[DFT-PBEsol] Li2AgAuP4 in P1, superlattice with 2/2 periodicity: cell volume per atom = 17 A^3/atom
[SevenNet-0 (machine-learned potential)] YGaGe2 in P4/mmm: cell volume per atom = 20 A^3/atom
[DFT-r2SCAN] CoIr2Si2 in P-3m1: cell volume per atom = 13 A^3/atom
[HSEsol] LaCoInGaBi in Pmmm, 1 + 1 superlattice: theoretical electronic band gap = 0.0 eV
[MACE-MPA-0 (machine-learned potential)] Sc2AgMg in Cmcm: cell volume per atom = 22 A^3/atom
[PET-MAD-S 1.6 (machine-learned potential)] CV2 in P-3m1: ΔE_f = -0.6 eV/atom; vs measured: CV2 (phase not stated): formation enthalpy -146 kJ/mol (298 K)
[BEEF-vdW] ordered ScPtPdZn0.5Cd0.5 in P-4m2, superlattice with 2/2 periodicity: cell volume per atom = 17 A^3/atom
[WC] MgTaPtAu in P4mm, superlattice with 1/1 periodicity: electronic density of states near the Fermi level (within about 0.4 eV) = 0.551 states/eV per atom
[HSE06+BSE] TiGeO4 in I41/a: lowest direct exciton binding energy = 0.437 eV, energy of the lowest optically active exciton = 3.850 eV, strong-absorption onset (α = 10 μm⁻¹) = 3.702 eV, 589 nm reflectivity = 18.67 %, index of refraction n for 589 nm light = 2.522
[PET-OMat-S (machine-learned potential)] Nb2NiPt in Pmm2, superlattice with 1/1 periodicity: θ_D^el = 319.5 K
[DFT (LDA)] CoF2 (cobalt difluoride) in P42/mnm (remark: doubtful: it includes the strain energy of another functional's geometry): ΔE_f = -1.7 eV/atom; vs measured: formation enthalpy -671.5 kJ/mol, or -2.32 eV/atom (tetragonal, 298 K)
[PET-OMat-S (machine-learned potential)] 4H-germanium carbide: cell volume per atom = 12 A^3/atom
[DFT-PBEsol] LaLuK2F8 in P4/mmm, superlattice with 2/2 periodicity: optical transition energy (median) = 12.39 eV
[rev-vdW-DF2] TiPt2Se3S3 in R-3, superlattice with 2/2 periodicity: ΔE_f = -0.7 eV/atom
[AM05] AuMnS2 in P2/c: electronic density of states near the Fermi level (within about 0.4 eV) = 0.469 states/eV per atom, DOS spin polarization near E_F = -51.53 %, largest local spin magnetic moment μ_spin = 2.025 μB
[DFT-HSE06] MnRhCoGa in F-43m (remark: doubtful: it includes the strain energy of another functional's geometry): ΔE_f = -0.5 eV/atom
[PET-OMAD-S (machine-learned potential)] Mg2RuAg in P4/mmm: ΔE_f = 0.0 eV/atom
[SevenNet-l3i5 (machine-learned potential)] BaCaZrPbO6 in Cm, superlattice with 1/1 periodicity: cell volume per atom = 15 A^3/atom
[WC] Sc2Ti2GaGe in P4/nmm, 2 + 2 superlattice: electronic density of states near the Fermi level (within about 0.4 eV) = 1.019 states/eV per atom
[DFT-HSE06] Au2Ga in I4/mmm: theoretical electronic band gap = 0.0 eV
[v2-sregTM] Y3PdZn2 in P4/mmm: electronic density of states near the Fermi level (within about 0.4 eV) = 0.694 states/eV per atom
[N12-SX] ordered SnSe0.5S0.5 in Pm, superlattice with 1/1 periodicity: theoretical electronic band gap = 0.7 eV
[DFT (LDA)] AlGaS2Te in Imm2, 1 + 1 superlattice: theoretical electronic band gap = 1.8 eV
[WC] ordered Sc0.25Ga0.25In0.25Al0.25N in Pm, superlattice with 1/1 periodicity: 589 nm reflectivity = 21.61 %, index of refraction n for 589 nm light = 2.730, k at 589 nm = 0.130, index of refraction n for 193 nm light = 2.022, k at 193 nm = 1.691